Computed values

When Zn3MgO4 (No. 38) (uniaxial strain ε = -1.6% along [010]) is calculated with PET-OMat-S (machine-learned potential), the elastic strain energy is 1.196 meV atom⁻¹ and the uniaxial tensile stress (negative in compression) is -1.950 GPa.
When cubic BaZrO3 (Pm-3m) (-1.2% uniaxial strain along [001]) is calculated with GGA-PBEsol, the elastic strain energy is 2.103 meV atom⁻¹ and the uniaxial tensile stress (negative in compression) is -3.671 GPa.